CoCuYBaO5 (P4mm, tetragonal)
functional: r2SCAN+U
rms displacement at 298 K (Ba, c): 0.097 Å
rms displacement at 298 K (Ba, perpendicular to c): 0.077 Å
rms displacement at 298 K (Y, c): 0.077 Å
rms displacement at 298 K (Y, perpendicular to c): 0.066 Å
rms displacement at 298 K (Cu, c): 0.089 Å
rms displacement at 298 K (Cu, perpendicular to c): 0.058 Å

Cu2Ga2Te3S (C2)
functional: r2SCAN and r2SCAN+rVV10
refractive indices for light polarised (at θ = 20° from z and φ = 0° from x): 3.244
refractive indices for light polarised (along b): 3.251
refractive indices for light polarised (at θ = 70° from z and φ = 180° from x): 3.308